Simulation summary

| compound | symmetry | theory | result |
|---|---|---|---|
| CaMnGe₃ | #194 | r2SCAN meta-GGA | field gradient Vzz (Ca) 0.65 ×10²¹ V/m²; field gradient's asymmetry (Ca) 0.00; quadrupole coupling size (Ca) 0.637 MHz; highest NQR line (Ca) 0.137 MHz; field gradient Vzz (Mn) -2.12 ×10²¹ V/m²; field gradient's asymmetry (Mn) 0.00 |
| Ca6RhCu2 | P21/c | r2SCAN meta-GGA | field gradient Vzz (Rh) 2.22 ×10²¹ V/m²; field gradient's asymmetry (Rh) 0.20; field gradient Vzz (Cu) 1.58 ×10²¹ V/m²; field gradient's asymmetry (Cu) 0.92; quadrupole coupling size (Cu) 8.41 MHz; highest NQR line (Cu) 4.76 MHz |